DFT results

With DD-PBE0 on HSE06 geometries, we obtain for the Ca_Y–N_O center in bixbyite yttrium(III) oxide (charge +1, spin 1/2, on the Y site with 6 O at a mean 2.28 Å, about C1 symmetry, nucleus: Ca with 5 O at 2.27 to 2.33 Å and 1 N at 2.36 Å, part of the defect, 2.36 Å from the atom with the most spin) a calcium-43 NQCC of -2.39 MHz and a N↑ − N↓ in the atom's Voronoi cell of 0.016 electrons.

With PBEsol on HSE06 geometries, we obtain for the Ca_Al defect in wurtzite aluminum nitride (charge 0, spin 1/2, about Cs symmetry, nucleus: Ca with 5 N at 2.18 to 2.91 Å, part of the defect, 2.22 Å from the atom with the most spin) a calcium-43 NQCC of -3.55 MHz and a N↑ − N↓ in the atom's Voronoi cell of 0.047 electrons.

With PBEsol on HSE06 geometries, we obtain for Ca on Zr's site next to Cl on O's site in monoclinic ZrO2 (P21/c) (charge -2, spin 1/2, on the O site with 3 Zr at a mean 2.09 Å, about C1 symmetry, nucleus: Ca with 6 O at 2.21 to 2.45 Å and 1 Cl at 2.66 Å, part of the defect, 3.63 Å from the atom with the most spin) a calcium-43 NQCC of -2.61 MHz and a N↑ − N↓ in the atom's Voronoi cell of 0.001 electrons.

Calculations on the Ca_Ga–F_N center in hexagonal gallium(III) nitride (charge 0, spin 1/2, about C1 symmetry, nucleus: Ca with 1 F at 2.18 Å and 3 N at 2.21 to 2.24 Å, part of the defect, 3.12 Å from the atom with the most spin) with PBEsol on HSE06 geometries (remark: this charge is never the stable one) yield a calcium-43 NQCC of -1.98 MHz and a N↑ − N↓ in the atom's Voronoi cell of 0.069 electrons.

Calculations on Ca on Al's site next to a vacancy of Al in alpha-Al2O3 (R-3c) (charge -3, spin 1/2, about C1 symmetry, nucleus: Ca with 6 O at 2.07 to 2.35 Å, part of the defect, 2.07 Å from the atom with the most spin) with r²SCAN on HSE06 geometries yield a calcium-43 NQCC of -3.96 MHz and a N↑ − N↓ in the atom's Voronoi cell of 0.015 electrons.

Calculations on Ca on Ga's site next to a vacancy of O in beta-Ga2O3 (C2/m) (charge +2, spin 1/2, on the Ga site with 4 O at a mean 1.84 Å and the O site with 3 Ga at a mean 1.91 Å, about C1 symmetry, nucleus: Ca with 5 O at 2.10 to 2.71 Å, part of the defect, 2.34 Å from the atom with the most spin) with PBEsol on HSE06 geometries yield a calcium-43 NQCC of 3.34 MHz and a N↑ − N↓ in the atom's Voronoi cell of -0.003 electrons.